Calculated properties

heavily doped InAs (F-43m) with 3.7% substitution of As by S ([S] = 6.6×10²⁰ cm⁻³), periodic array of neutral dopants, at the undoped r2SCAN+rVV10 lattice, no spin-orbit coupling by r2SCAN (remark: the same calculation in HSE06 missed its lab check) => calculated doped-minus-undoped band gap difference using the host-like band edges -0.051 eV
beta-Ga2O3 (C2/m) containing 3.2×10²¹ lutetium atoms per cubic centimeter in place of 8.33% of its gallium atoms, periodic array of neutral dopants, site beside 6 O, at the undoped r2SCAN lattice, no spin-orbit coupling by LAK on r²SCAN geometries (remark: the same calculation in HSE06 missed its lab check) => calculated doped-minus-undoped band gap difference using the host-like band edges 0.305 eV
beta-Ga2O3 (C2/m) containing 1.6×10²¹ lanthanum atoms per cubic centimeter in place of 4.17% of its gallium atoms, periodic array of neutral dopants, site beside 6 O, at the undoped r2SCAN lattice, site symmetry m, no spin-orbit coupling by HSE06 on r²SCAN geometries (remark: this method missed its lab check; other states lie between the host-like edges) => calculated doped-minus-undoped band gap difference using the host-like band edges 0.169 eV
Si3Ge (P-4m2) with Sb on 6.25% of the Ge sites (7.5×10²⁰ cm⁻³), ordered alloy, periodic array of neutral dopants, at the undoped r2SCAN lattice, no spin-orbit coupling by r2SCAN (remark: the same calculation in HSE06 missed its lab check) => calculated doped-minus-undoped band gap difference using the host-like band edges -0.065 eV
heavily arsenic-doped 3C-SiC (F-43m, doping concentration 1.8×10²¹ cm⁻³, 3.7% C-site substitution), periodic array of neutral dopants, at the undoped r2SCAN lattice, no spin-orbit coupling by LAK on r²SCAN geometries (remark: the same calculation in HSE06 missed its lab check) => calculated doped-minus-undoped band gap difference using the host-like band edges -0.342 eV
SiGe (F-43m) with 6.25% of the Ge atoms replaced by In (1.5×10²¹ cm⁻³), ordered alloy, periodic array of neutral dopants, at the undoped r2SCAN lattice, no spin-orbit coupling by HSE06 on r²SCAN geometries (remark: this method missed its lab check) => calculated doped-minus-undoped band gap difference using the host-like band edges -0.170 eV
β-Ga2O3 (C2/m) with B on 8.33% of the Ga sites (3.2×10²¹ cm⁻³), periodic array of neutral dopants, site beside 4 O, at the undoped r2SCAN lattice, no spin-orbit coupling by HSE06 on r²SCAN geometries (remark: this method missed its lab check; other states lie between the host-like edges) => calculated doped-minus-undoped band gap difference using the host-like band edges 0.158 eV
4H polytype of SiC (P6₃mc) with arsenic substituted for 2.08% of its carbon atoms (1.0×10²¹ dopants per cm³), periodic array of neutral dopants, site beside 4 Si (hexagonal), at the undoped r2SCAN lattice, site symmetry 3m, no spin-orbit coupling by HSE06 on r²SCAN geometries (remark: this method missed its lab check; another form is close in energy, and other methods may prefer it) => calculated doped-minus-undoped band gap difference using the host-like band edges -0.139 eV
Si3Ge (P-4m2) with Al on 1.04% of the Si sites (3.8×10²⁰ cm⁻³), ordered alloy, periodic array of neutral dopants, site beside 2 Si and 2 Ge, at the undoped r2SCAN lattice, site symmetry mm2, no spin-orbit coupling by r2SCAN (remark: the same calculation in HSE06 missed its lab check; another form is close in energy, and other methods may prefer it) => calculated doped-minus-undoped band gap difference using the host-like band edges -0.045 eV
crystalline silicon (Fd-3m) doped to 1.5×10²¹ cm⁻³ with substitutional aluminum (3.12 atomic percent), periodic array of neutral dopants, at the undoped r2SCAN lattice, no spin-orbit coupling by HSE06 on r²SCAN geometries (remark: this method missed its lab check) => calculated doped-minus-undoped band gap difference using the host-like band edges -0.128 eV
heavily doped InP (F-43m) with 3.12% substitution of P by C ([C] = 6.1×10²⁰ cm⁻³), periodic array of neutral dopants, at the undoped r2SCAN+rVV10 lattice, no spin-orbit coupling by r2SCAN (remark: the same calculation in HSE06 missed its lab check) => calculated doped-minus-undoped band gap difference using the host-like band edges -0.111 eV
In-substituted beta-Ga2O3 (C2/m, Ga-site fraction 2.5%, dopant concentration 9.5×10²⁰ cm⁻³), periodic array of neutral dopants, site beside 6 O, at the undoped r2SCAN lattice, no spin-orbit coupling by TASK on r²SCAN geometries (remark: the same calculation in HSE06 missed its lab check) => calculated doped-minus-undoped band gap difference using the host-like band edges 0.014 eV
ZnO:Si (P6₃mc) with [Si] = 8.8×10²⁰ cm⁻³ (2.08% of Zn sites), periodic array of neutral dopants, at the undoped r2SCAN lattice, no spin-orbit coupling by LAK on r²SCAN geometries (remark: the same calculation in HSE06 missed its lab check) => calculated doped-minus-undoped band gap difference using the host-like band edges -0.057 eV
GaN:Se (P6₃mc) with [Se] = 6.1×10²⁰ cm⁻³ (1.39% of N sites), periodic array of neutral dopants, at the undoped r2SCAN lattice, no spin-orbit coupling by TASK on r²SCAN geometries (remark: the same calculation in HSE06 missed its lab check) => calculated doped-minus-undoped band gap difference using the host-like band edges -0.020 eV
hexagonal WS2 (2H, P63/mmc) with 6.25% As occupancy of the S site (2.3×10²¹ As atoms/cm³), bulk layered crystal, periodic array of neutral dopants, at the undoped r2SCAN+rVV10 lattice, no spin-orbit coupling by LAK on r²SCAN+rVV10 geometries (remark: the same calculation in HSE06 missed its lab check) => calculated doped-minus-undoped band gap difference using the host-like band edges -0.165 eV
SnO2:H (P42/mnm, 1.04% of O sites, [H] = 5.7×10²⁰ cm⁻³), periodic array of neutral dopants, at the undoped r2SCAN lattice, no spin-orbit coupling by r2SCAN (remark: the same calculation in HSE06 missed its lab check) => calculated doped-minus-undoped band gap difference using the host-like band edges 0.126 eV
Ge (Fd-3m) doped with 1.56 at.% substitutional As (6.8×10²⁰ cm⁻³), periodic array of neutral dopants, at the undoped r2SCAN lattice, no spin-orbit coupling, conduction band edge taken at L by TASK on r²SCAN geometries (remark: the same calculation in HSE06 missed its lab check; the band edge that is followed isn't the host's outermost in this method) => calculated doped-minus-undoped band gap difference using the host-like band edges -0.027 eV
bulk SnO2 (P42/mnm) in which Sb substitutes for 6.25 mol% of the Sn (dopant density 1.7×10²¹ cm⁻³), periodic array of neutral dopants, at the undoped r2SCAN lattice, no spin-orbit coupling by r2SCAN (remark: the same calculation in HSE06 missed its lab check) => calculated doped-minus-undoped band gap difference using the host-like band edges -0.197 eV
ZnO:In (P63mc, [In] = 1.2×10²¹ cm⁻³, 2.78% of Zn sites), periodic array of neutral dopants, at the undoped r2SCAN lattice, no spin-orbit coupling by r2SCAN (remark: the same calculation in HSE06 missed its lab check) => calculated doped-minus-undoped band gap difference using the host-like band edges -0.131 eV
heavily doped SiGe (F-43m) with 3.7% substitution of Si by Ga ([Ga] = 8.7×10²⁰ cm⁻³), ordered alloy, periodic array of neutral dopants, at the undoped r2SCAN lattice, no spin-orbit coupling by HSE06 on r²SCAN geometries (remark: this method missed its lab check) => calculated doped-minus-undoped band gap difference using the host-like band edges -0.119 eV
crystalline silicon (Fd-3m) doped to 1.5×10²¹ cm⁻³ with substitutional carbon (3.12 atomic percent), periodic array of neutral dopants, at the undoped r2SCAN lattice, no spin-orbit coupling by TASK on r²SCAN geometries (remark: the same calculation in HSE06 missed its lab check) => calculated doped-minus-undoped band gap difference using the host-like band edges 0.015 eV
heavily gallium-doped 3C-SiC (F-43m, doping concentration 3.0×10²¹ cm⁻³, 6.25% Si-site substitution), periodic array of neutral dopants, at the undoped r2SCAN lattice, no spin-orbit coupling by r2SCAN (remark: the same calculation in HSE06 missed its lab check) => calculated doped-minus-undoped band gap difference using the host-like band edges 0.011 eV
SnO2:Sb (P42/mnm, 2.08% of Sn sites, [Sb] = 5.7×10²⁰ cm⁻³), periodic array of neutral dopants, at the undoped r2SCAN lattice, no spin-orbit coupling by TASK on r²SCAN geometries (remark: the same calculation in HSE06 missed its lab check) => calculated doped-minus-undoped band gap difference using the host-like band edges -0.099 eV
InGaZnO4 (R3m) containing 1.4×10²¹ cm⁻³ of Nb_In defects (11.1% of In sites), crystal with Ga and Zn in separate layers, periodic array of neutral dopants, at the undoped r2SCAN lattice, site symmetry m, no spin-orbit coupling by HSE06 on r²SCAN geometries (remark: this method missed its lab check; another form is close in energy, and other methods may prefer it) => calculated doped-minus-undoped band gap difference using the host-like band edges -0.057 eV
InAs (F-43m) with 6.25% of the In atoms replaced by Si (1.1×10²¹ cm⁻³), periodic array of neutral dopants, at the undoped r2SCAN+rVV10 lattice, no spin-orbit coupling by TASK on r²SCAN geometries (remark: the same calculation in HSE06 missed its lab check) => calculated doped-minus-undoped band gap difference using the host-like band edges -0.121 eV
beta-Ga2O3 (C2/m) containing 1.6×10²¹ boron atoms per cubic centimeter in place of 4.17% of its gallium atoms, periodic array of neutral dopants, site beside 4 O, at the undoped r2SCAN lattice, site symmetry m, no spin-orbit coupling by LAK on r²SCAN geometries (remark: the same calculation in HSE06 missed its lab check; another form is close in energy, and other methods may prefer it; other states lie between the host-like edges) => calculated doped-minus-undoped band gap difference using the host-like band edges -0.014 eV
InAs (F-43m) with Sn on 3.12% of the In sites (5.6×10²⁰ cm⁻³), periodic array of neutral dopants, at the undoped r2SCAN+rVV10 lattice, no spin-orbit coupling by r2SCAN (remark: the same calculation in HSE06 missed its lab check) => calculated doped-minus-undoped band gap difference using the host-like band edges -0.053 eV
InGaZnO4 (R3m) containing 1.4×10²¹ cm⁻³ of Ca_Zn defects (11.1% of Zn sites), crystal with Ga and Zn in separate layers, periodic array of neutral dopants, at the undoped r2SCAN lattice, no spin-orbit coupling by LAK on r²SCAN geometries (remark: the same calculation in HSE06 missed its lab check) => calculated doped-minus-undoped band gap difference using the host-like band edges 0.153 eV
β-Ga2O3 (C2/m) with Ta on 1.67% of the Ga sites (6.3×10²⁰ cm⁻³), periodic array of neutral dopants, site beside 6 O, at the undoped r2SCAN lattice, no spin-orbit coupling by TASK on r²SCAN geometries (remark: the same calculation in HSE06 missed its lab check) => calculated doped-minus-undoped band gap difference using the host-like band edges 0.035 eV
rhombohedral (R3m) InGaZnO4 in which 1.56% of the O is replaced by H ([H] = 7.7×10²⁰ cm⁻³), crystal with Ga and Zn in separate layers, periodic array of neutral dopants, site beside 1 Ga and 3 Zn, at the undoped r2SCAN lattice, no spin-orbit coupling by LAK on r²SCAN geometries (remark: the same calculation in HSE06 missed its lab check) => calculated doped-minus-undoped band gap difference using the host-like band edges 0.151 eV
Ge (Fd-3m) doped with 0.781 at.% substitutional C (3.4×10²⁰ cm⁻³), periodic array of neutral dopants, at the undoped r2SCAN lattice, no spin-orbit coupling, conduction band edge taken at L by TASK on r²SCAN geometries (remark: the same calculation in HSE06 missed its lab check; other states lie between the host-like edges; the band edge that is followed isn't the host's outermost in this method) => calculated doped-minus-undoped band gap difference using the host-like band edges -0.060 eV
zinc-blende SiC (3C, F-43m) containing 4.5×10²⁰ Sb atoms/cm³ in place of 0.926% of the Si atoms, periodic array of neutral dopants, at the undoped r2SCAN lattice, no spin-orbit coupling by r2SCAN (remark: the same calculation in HSE06 missed its lab check) => calculated doped-minus-undoped band gap difference using the host-like band edges -0.012 eV